zinc blende GaN with Zn on 8.33% of the cation sites and Si on 8.33% of the cation sites, stress-free, one quasi-random Ga40Zn4Si4N48 cell
functional: HSE06 on r²SCAN+rVV10 geometries
remark: not checked against measurements
valence band edge relative to the wurtzite VBM, with levels aligned at the anions: 0.11 eV
conduction band edge position relative to the wurtzite conduction band edge, aligned at the anions: -0.13 eV

wurtzite AlN co-doped with Mg (8.33% of cation sites) and Si (8.33% of cation sites), (0001)-oriented film at -3% biaxial strain, single Al40Mg4Si4N48 special quasirandom structure, monodomain
functional: DFT (LDA)
remark: the same calculation in r2SCAN+rVV10 missed its lab check
d33,f along the film normal: 2.53 pm/V

dissociation of WOCl4(OH2)⁻ into WCl4(OH2) and O⁻ in the gas phase
functional: ωB97M-V//ωB97X-D3(BJ)
remark: not checked against measurements
fragmentation energy at 0 K: 7.91 eV

amorphous MoO3 with 4.1 OH per nm² (a model of molybdenum's native oxide), tetrakis(dimethylamido)hafnium adsorbed, 1.46 nm² cell, gas at 10 Pa
functional: transition-state theory on HSE06-D3(BJ)//r²SCAN+rVV10
remark: not checked against measurements; an electron probably moves on adsorption; one patch of a glass that a learned potential made
base-10 logarithm of the equilibrium fractional coverage of the intact adsorbate at 250 °C, without reactions: 0.0

amorphous InGaZnO4 (cooled at 270 K/ps), O atom (neighbours Zn at 1.91 Å (which has 4 O), Zn at 1.92 Å (4 O), Zn at 1.97 Å (4 O), Zn at 2.08 Å (4 O)), defect-free, quenched sample 2, 1 eV broadening, energy scale calibrated to ZnO's measured peak
functional: LAK with a full core hole on r²SCAN geometries
remark: such values missed their lab check; a learned potential made the glass
O K-edge absorption threshold (taken at a cross-section of 0.25 Mb): 532.16 eV
O K-edge XAS centroid (528–548 eV): 538.45 eV
position of the 1st of 3 absorption peaks at the O K edge: 534.6 eV
photon energy of O K-edge absorption peak 2 of 3: 538.0 eV
O K-edge XANES peak position (peak 3 of 3): 545.6 eV

WAlB [Cmcm]
functional: DFT (r2SCAN)
remark: not checked against measurements
Sharvin conductance per unit area through the (001) plane: 0.313 ×10¹⁵ S/m²
Sharvin conductance per unit area through the (100) plane: 0.442 ×10¹⁵ S/m²
Sharvin conductance per unit area through the (010) plane: 0.194 ×10¹⁵ S/m²
Sharvin conductance per unit area through the (110) plane: 0.433 ×10¹⁵ S/m²
Sharvin conductance per unit area through the (101) plane: 0.380 ×10¹⁵ S/m²
Sharvin conductance per unit area through the (011) plane: 0.308 ×10¹⁵ S/m²

clean TiN(100) surface, Si atom (in C3H9Si; bonded to 3 C, and to N of the surface) of the adsorbed product of the step SiMe3(NMe2) → SiMe3* + NMe2*, surface concentration Γ = 0.86 nm⁻²
functional: r²SCAN ΔSCF on r²SCAN+rVV10 geometries
remark: not checked against measurements; the product may have lower forms; the hole is probably overscreened in this small cell
core-level Si 2p3/2 binding-energy shift (relative to Si bonded to N and 3 C in gaseous SiMe3(NMe2), after adding the adsorbate-free surface's work function): -1.46 eV
final-state (screening) part of the Si 2p3/2 shift (relative to Si bonded to N and 3 C in gaseous SiMe3(NMe2), after adding the adsorbate-free surface's work function): -2.11 eV

bare W(110) slab, reaction SiH(NMe2)3 → Si(NMe2)3* + H* (SiH(NMe2)3 = tris(dimethylamino)silane) at a full inhibitor layer of (dimethylamino)trimethylsilane (bound by SiMe3(NMe2) → SiC5H14N* + ½ H2; 2.0 per nm²), supercell area of 1.48 nm²
functional: optB88-vdW//r²SCAN+rVV10
remark: not checked against measurements; from a constrained structure, not a true saddle
apparent activation energy relative to the separated reactants: 0.99 eV
surface reaction barrier starting from the adsorbed state: 1.85 eV

m-HfO2(001), clean surface, etch step (*Cl)3(*O)(*OH)HfCl → the surface without it + HfCl4(g) (HfCl4 leaving; once the site has reacted with 4 HCl), cell area 1.06 nm²
functional: r²SCAN+rVV10
remark: not checked against measurements; the surface is metastable, as it has a lower form
reaction energy including product desorption: 1.75 eV
desorption energy of the volatile product: 2.73 eV

gas-phase electron-impact dissociative ionization C2N2 + e⁻ → N⁺ + NCC + 2e⁻, parent molecule: cyanogen
functional: ωB97M-V//ωB97X-D3(BJ)
0 K thermochemical limit for the reaction: 23.15 eV

α-cristobalite SiO2(101) slab with 4.9 single Si–OH groups per square nanometer of surface, reaction O-SiH(NMe2)2* + NH2 → O-SiH(NMe2)(NMeCH2)* + NH3 (hydrogen abstraction by a radical; following O-H* + SiH(NMe2)3 → O-SiH(NMe2)2* + HNMe2; the grafted Si is bonded to one O of the surface), simulation cell of area 1.63 nm²
functional: HSE06-D3(BJ)//r²SCAN+rVV10 with a CCSD(T) cluster correction
remark: not checked against measurements; depends by tenths of an eV on whether the radical is hydrogen-bonded; depends on whether the radical takes a hydrogen bond
E_act (adsorbed reactants → TS): 0.51 eV
energy of the transition state with respect to the infinitely separated reactants: 0.29 eV
reverse energy barrier from the product state before desorption: 1.06 eV
overall energy barrier including desorption (largest rise from any state to a subsequent one): 0.51 eV

HfF4(100), reaction Hf* + THF(g) → Hf(THF)* at a top Hf atom (originally bonded to 6 F), 1.52 nm² cell
functional: r²SCAN+rVV10
remark: not checked against measurements
reaction energy of the ligand's uptake: -1.79 eV

Si [Fd-3m], Zr on Si's site at the intrinsic stacking fault on (111), charge 0, relative to its site in the bulk
functional: HSE06 on r²SCAN geometries (VASP)
remark: not checked against measurements; a lower structure may be missing
site energy at 0.4 Å from the fault center (hexagonal stacking): -0.510 eV
site energy at 2.8 Å from the fault center (hexagonal stacking): 0.011 eV
E_site at d = 3.6 Å from the fault center (cubic layer): -0.518 eV

AsGa [No. 216], ordered alloy with antimony at a site fraction x = 1/8 on the arsenic sublattice, electrically neutral F-43m cell of Ga8As7Sb, shear loading along [11-2] on (111), fully relaxed apart from the imposed shear
functional: DFT (r2SCAN)
strain normal to the shear plane at 42% shear strain: -1.3 %
strain normal to the shear plane at 45.5% shear strain: -1.1 %

aqueous wet-etch step in which two HF together break the Si-O bond of the SiO2 model SiF3-OSiH3, extra explicit H2O: 3, etchant: 1 mol/L, preassociated, mechanism: associative
functional: ωB97M-V/C-PCM//B3LYP-D4
remark: this method missed its lab check
complexation free energy at 25 °C (reactant complex minus separated reactants): 31.2 kJ mol⁻¹
ΔG‡(TS1) vs. separated reactants (Si–F formation + H transfer, 25 °C): 37.1 kJ mol⁻¹
relative Gibbs energy of intermediate 1 (adduct, 25 °C, separated reactants = 0): 27.1 kJ mol⁻¹
G_rel of TS2 (Si–F forming, 2 × H transfer, 25 °C, zero at isolated reactants): 51.3 kJ mol⁻¹
ΔG of the second intermediate vs. separated reactants (adduct, 25 °C): 10.6 kJ mol⁻¹
relative Gibbs energy of TS3 (Si-O scission and H transfer, 25 °C, separated reactants = 0): 28.6 kJ mol⁻¹

the reaction MoHO2Br* + H* → MoO2Br* + H2* on Mo(110)
functional: r²SCAN+rVV10//rev-vdW-DF2
remark: this method puts whole depositions too far uphill
ΔE_rxn (species adsorbed separately): 0.95 eV

tetragonal (P42/nmc) Hf0.5Zr0.5O2 co-doped with Al on 6.25% and Si on 3.12% of the cation sites, with compensating vacancies on 1.56% of the O sites, stress-free, Zr15Hf14Al2SiO63 SQS supercell, one configuration
functional: r²SCAN+rVV10
remark: the tetragonal cell is distorted, and is tetragonal only on average
average AIM (Bader) charge of Al: 2.59 e
average AIM (Bader) charge of Hf: 2.73 e
average AIM (Bader) charge of Zr: 2.69 e
average AIM (Bader) charge of Si: 3.31 e
average AIM (Bader) charge of O: -1.38 e

elementary step H2O* + Br* → HBr* + OH* on β-Mo2N(001) with mixed Mo/N termination
functional: r²SCAN+rVV10//rev-vdW-DF2
remark: not checked against measurements
ΔE_rxn (species adsorbed separately): 1.66 eV

gas-phase reaction HfI4 + Si(OOH)(OSiH3)3 → Hf(OOSi(OSiH3)3)I3 + HI, second reactant: a molecular model of a hydroperoxide; surface modeled: silica
functional: ωB97X-D3(BJ)
internuclear separation of the reacting Hf–I bond in the first reactant: 2.64 Å
Mayer bond order in reactant 1 of the Hf–I bond involved in the reaction: 1.26
Hirshfeld partial charge on the Hf atom of the first reactant: 0.39 e
separation between the H and O atoms of the second reactant's reacting bond: 0.97 Å
Mayer bond order of the reacting H-O bond in the second reactant: 0.96

amorphous In-Ga-Zn oxide (In:Ga:Zn = 4:2:3), O atom (bonded to 2 Ga and 1 Zn; 3.93 Å from the defect) at interstitial H (charge -1; as a hydroxyl; nearest metals Ga at 2.4 Å, Zn at 2.6 Å, Zn at 2.8 Å, In at 2.9 Å and Ga at 3.0 Å)
functional: HSE06 on r²SCAN geometries
remark: such values missed their lab check; a learned potential made the glass; metals trap two of the electrons, and in HSE06 such forms are almost never as stable as charge +1
C_Q(¹⁷O): 4.57 MHz

the reaction IrF6* + Si* → IrF5* + SiF* on Ir(211)
functional: RPBE//rev-vdW-DF2
remark: this method puts whole depositions too far uphill
ΔE_rxn (species adsorbed separately): -2.37 eV

reaction SeHBr(g) + e⁻ → SeBr⁺(g) + H⁻(g) + e⁻
functional: B2GP-PLYP-D3(BJ)//ωB97X-D3(BJ)
remark: not checked against measurements
0 K thermochemical limit for the reaction: 11.42 eV

molybdenum cluster (n = 2) on a monolayer MoTe2 support, lowest-energy geometry found, no chemical reaction with the support
functional: r²SCAN+rVV10
remark: this method missed its lab check; an atom lies within the surface; includes the cost of raising sunken adatoms to the surface; rests on an intact structure that is metastable against reacting with the surface
binding energy per atom relative to isolated adatoms (positive = bound): -1.26 eV
single-atom removal energy, referenced to an isolated adatom on the surface: -2.53 eV

*SiCl3 → *SiCl2 + *Cl on the Co/Si-terminated CoSi(100) facet
functional: harmonic transition-state theory on RPBE//rev-vdW-DF2
log10(k_f/s⁻¹) at 200 °C: 10.8
log10(k_f/s⁻¹) at 300 °C: 11.3
log10(k_f/s⁻¹) at 400 °C: 11.6
log10 of the site-normalized backward rate constant in s⁻¹ at unit coverages, 300 °C: 13.1